First-principles data

crystal; system; method; remark; result
transition state of the gas-phase ligand exchange CoCp2 + AlCl3 → CoCpCl + AlCpCl2; doublet path, step 2 of 2; ωB97X-D3(BJ); spin-contaminated; "scissile Co–C bond distance 2.44 Å; Co-C MBO (bond broken on reaction) 0.42; scissile Al–Cl bond distance 2.21 Å; Al-Cl MBO (bond broken on reaction) 0.78; distance between the Co and Cl atoms that become bonded in the reaction 2.36 Å; Mayer bond order of the Co–Cl bond formed in the reaction 0.50"
the transition state of the gas-phase protolysis CoCp2 + HI → CoCpI + CpH; doublet path, step 2 of 2; ωB97X-D3(BJ); -; "scissile Co–C bond distance 2.04 Å; Co-C MBO (bond broken on reaction) 2.04; scissile H–I bond distance 2.81 Å; H-I MBO (bond broken on reaction) 0.06; distance between the Co and I atoms that become bonded in the reaction 3.80 Å; Mayer bond order of the Co–I bond formed in the reaction 0.15"
product complex of the gas-phase protolysis CoCp(CO)2 + HCOOH → Co(HCOO)(CO)2 + CpH; S = 0; ωB97X-D3(BJ); -; "scissile Co–C bond distance 2.02 Å; Co-C MBO (bond broken on reaction) 2.56; scissile H–O bond distance 2.32 Å; H-O MBO (bond broken on reaction) 0.00; distance between the Co and O atoms that become bonded in the reaction 1.98 Å; Mayer bond order of the Co–O bond formed in the reaction 0.64"
gaseous Co(CO)2(NO)(thf); thf: tetrahydrofuran; PBE0-D3(BJ); -; "Co-C bond distance, center to ligand 1.799 Å; Co-N bond distance, center to ligand 1.691 Å; Co-O bond distance, center to ligand 2.108 Å; partial charge on the central Co from IAO population analysis 0.75 e; central-atom Co charge from Bader charge analysis 0.82 e"
gas-phase reaction CoCp(CO)2 + SiH(NH2)3 → CoH(CO)2 + Si(NH2)3(cyclo[CHCHCHCHCH]); "second reactant: a molecular model of a hydride on nitride; surface modeled: silicon nitride"; ωB97X-D3(BJ); -; "r(Co–C) of the reacting bond in the first reactant 2.06 Å; Mayer bond order of the reacting Co-C bond in the first reactant 2.08; first reactant's Hirshfeld charge on cobalt 0.00 e; length of the reacting Si–H bond in the second reactant 1.49 Å; Mayer bond index for the Si-H bond that reacts in the second reactant 0.95; q_Hirshfeld(Si) in reactant 2 0.42 e"
gaseous Co(CO)(NO)(OH2)⁺; doublet, cation of: aqua(carbonyl)(nitrosyl)cobalt; ωB97X-D3(BJ); -; "Co–C distance 1.944 Å; Co–N distance 1.757 Å; Co–O distance (center to ligand) 2.042 Å; ∠C–Co–N 123 deg; ∠C–Co–O 102 deg; ∠N–Co–O 135 deg"
the transition state of the gas-phase reaction CoCp(CO)2 + Si(NH2)4 → Co(NHSi(NH2)3)(CO)2 + CpH; "triplet path; second reactant: a molecular model of an amino group; surface modeled: silicon nitride"; ωB97X-D3(BJ); another of the model's groups binds in the highest saddle, which may lie too low; "length of the breaking Co–C bond 2.58 Å; breaking-bond Co-C MBO 0.36; length of the breaking H–N bond 1.46 Å; breaking-bond H-N MBO 0.26; Co-N distance (forming bond) 2.05 Å; forming-bond Co-N Mayer BO 0.49"
the transition state of the gas-phase protolysis CoCp2 + HCOOH → Co(HCOO)Cp + CpH; quartet path; ωB97X-D3(BJ); -; "length of the breaking Co–C bond 2.34 Å; breaking-bond Co-C MBO 0.75; length of the breaking H–O bond 1.30 Å; breaking-bond H-O MBO 0.39; Co-O distance (forming bond) 2.00 Å; forming-bond Co-O Mayer BO 0.42"
transition state of the gas-phase reaction CoCp2 + Si(OH)4 → Co(OSi(OH)3)Cp + CpH; "quartet path; second reactant: a molecular model of a silanol, in a model with no Si-H; surface modeled: silica"; ωB97X-D3(BJ); -; "length of the breaking Co–C bond 2.38 Å; breaking-bond Co-C MBO 0.77; length of the breaking H–O bond 1.28 Å; breaking-bond H-O MBO 0.32; Co-O distance (forming bond) 1.95 Å; forming-bond Co-O Mayer BO 0.46"
transition state of the gas-phase protolysis CoCp2 + N2H4 → Co(NH2NH)Cp + CpH; on the doublet potential energy surface; ωB97X-D3(BJ); -; "length of the breaking Co–C bond 2.18 Å; breaking-bond Co-C MBO 0.86; length of the breaking H–N bond 1.60 Å; breaking-bond H-N MBO 0.19; Co-N distance (forming bond) 1.89 Å; forming-bond Co-N Mayer BO 0.86"
product complex of the gas-phase reaction CoCp(CO)2 + SiH(NH2)3 → CoH(CO)2 + Si(NH2)3(cyclo[CHCHCHCHCH]); "singlet; second reactant: a molecular model of a hydride on nitride; surface modeled: silicon nitride"; ωB97X-V; -; "scissile Co–C bond distance 2.08 Å; Co-C MBO (bond broken on reaction) 1.18; scissile Si–H bond distance 3.21 Å; Si-H MBO (bond broken on reaction) 0.00; distance between the Co and H atoms that become bonded in the reaction 1.52 Å; Mayer bond order of the Co–H bond formed in the reaction 0.68"
the transition state of the gas-phase protolysis CoCp(CO)2 + HCl → CoCl(CO)2 + CpH; triplet path; ωB97X-D3(BJ); -; "length of the breaking Co–C bond 2.23 Å; breaking-bond Co-C MBO 0.97; length of the breaking H–Cl bond 1.36 Å; breaking-bond H-Cl MBO 0.75; Co-Cl distance (forming bond) 2.47 Å; forming-bond Co-Cl Mayer BO 0.36"